Calculated properties

| Crystal | Symmetry | Case | Method | Remark | Surface energy [J/m²] |
|---|---|---|---|---|---|
| Ca3Pt2Au | #65 | (100) slab, t_film = 9.8 Å | r2SCAN meta-GGA | - | 0.71 |
| CaPtSiGe2 | #107 | (100) slab, t_film = 13.1 Å | r2SCAN+SOC | doubtful: it includes the strain energy of another functional's geometry | 0.83 |
| HgAsP | R3m | (11-20) surface, 5.1 Å film | r2SCAN meta-GGA | - | 0.31 |
| Nb6NiCu | #139 | (100) slab, t_film = 6.9 Å | DFT (PBEsol) | - | 2.35 |
| BaCu2Al | #194 | (10-10) slab, t_film = 3.7 Å | r2SCAN+SOC | - | 1.14 |
| MgCu2 | P63/mmc | (10-10) surface, 4.3 Å film | PET-OMat-S (machine-learned potential) | - | 1.19 |
| PtNiSb4 | #10 | (110) slab, t_film = 12.6 Å | WC | doubtful: it includes the strain energy of another functional's geometry | 0.83 |
| BeCd2O3 | #36 | (110) slab, t_film = 10.0 Å | HSE12 | doubtful: it includes the strain energy of another functional's geometry | 1.85 |
| BaSrPt2Ga2 | #164 | (11-20) slab, t_film = 8.7 Å | r2SCAN meta-GGA | - | 0.83 |
| Ta4FePt | P4/mcc | (101) surface, 3.9 Å film | r2SCAN meta-GGA | - | 2.75 |
| LiAgMoO4 | #82 | (100) slab, t_film = 10.1 Å | r2SCAN meta-GGA | - | 0.33 |
| SrIrNiSb2 | #129 | (100) slab, t_film = 6.8 Å | HSE06 hybrid DFT | doubtful: it includes the strain energy of another functional's geometry | 0.90 |
| V2Rh3 | #71 | (010) slab, t_film = 3.6 Å | DFT (PBEsol) | - | 2.48 |
| HgZn2O3 | #43 | (010) slab, t_film = 15.3 Å | r2SCAN meta-GGA | - | 0.67 |
| TaMo2Si6 | #12 | (100) slab, t_film = 11.8 Å | DFT (PBEsol) | - | 2.71 |
| InAlPAs | #31 | (100) slab, t_film = 8.2 Å | r2SCAN+rVV10 | doubtful: it includes the strain energy of another functional's geometry | 0.89 |